monoclinic Ga2O3, Mg atom occupying a Ga lattice site (MgGa), charge 0, spin 1/2, on the Ga site with 6 O at a mean 2.00 Å, about C1 symmetry, nucleus: Mg with 6 O at 1.98 to 2.15 Å, part of the defect, 2.15 Å from the atom with the most spin by DFT-HSE06 -> e²qQ/h for ²⁵Mg 7.13 MHz, electric field gradient asymmetry parameter 0.67, local spin population from Voronoi analysis -0.004 electrons, local s-channel spin population (PAW-sphere projection) -0.001 electrons, integrated p spin density inside the atomic PAW sphere -0.001 electrons
interstitial H near the SiO2/4H-SiC interfaces on both polar faces, 0.3 Å into the amorphous SiO2 from interface 2, the C face, (000-1), of 4H-SiC against SiO2, bonded to 1 C + 1 Si at charge +1, bonded to 1 Si at charge -1 by DFT-r2SCAN (remark: one site in one model; the same calculation in HSE06 missed its lab check) -> (+1/0) charge transition level above the VBM of 4H-SiC 1.12 eV
hydrogenated amorphous silicon-carbon alloy (a-SiC:H) with 42 at.% H (model composition Si40C44H60), one NH3 molecule, most favorable site in one cell, center to nearest glass atom 2.42 Å before insertion, shortest contact after insertion 1.77 Å for H–H by r2SCAN on r2SCAN+rVV10 geometries (remark: not checked against measurements; the glass is a bond-switching model) -> ΔE_sol (free gas → dissolved state, negative if exothermic) -0.13 eV
single Ta atom on free-standing monolayer 1H-WSe2 with a V_WSe3 vacancy complex (one W and three neighbouring Se, cut from the upper face), initial adsorption site, atom arriving from below by r2SCAN+rVV10 (remark: the spin state depends on the k-mesh) -> Hirshfeld moment on Ta 0.03 μ_B, net spin moment 1 μ_B
monoclinic InGaZnO4 in P2/m, monoclinic, vacancy-Si pair (VIn–SiGa), Ga and Zn ordered in rows, charge -2, C1 symmetry, local vibrational mode: the 2nd highest of 4, mainly a stretch of O-Si by DFT-r2SCAN (remark: its lab check passed, but had no case like this) -> harmonic wavenumber ν̃ 878 cm^-1, harmonic vibrational frequency with silicon-30 substituted for the defect's silicon-28 atom 867 cm^-1, harmonic frequency ω with an O atom 1.64 Å away from the defect's Si labeled as ¹⁸O instead of ¹⁶O 853 cm^-1
HF2⁻ pathway for Si–N cleavage of the SiO_xN_y model cluster Si(OSiH3)3-NHSiH3 in water, extra explicit waters: 3, etchant: 1 M, mechanism: associative by ωB97M-V/C-PCM//B3LYP-D4 (remark: this method missed its lab check; the change with temperature is unreliable; ωB97M-V's Si-N barriers are far below those from measured etch rates) -> log10(k_Eyring/s⁻¹) per bond at 80 °C with 1 mol/L etchant 2.9
additional rhodium atom in the amorphous Si3N4 matrix, charge state 0, averaged over cells by DFT-r2SCAN (remark: not checked against measurements; a learned potential made the glass; the guest binds to a flaw of the glass in some cells; a lower path may be missing) -> barrier to diffuse 10 Å from its lowest-energy site 3.03 eV
the gas-phase dissociative ionization e⁻ + CHF2CF2 → C2HF3 + F⁺ + 2 e⁻, parent molecule: 1,1,2,2-tetrafluoroethyl radical by r2SCAN-D4//ωB97X-D3(BJ) (remark: not checked against measurements) -> thermochemical onset at 0 K 20.27 eV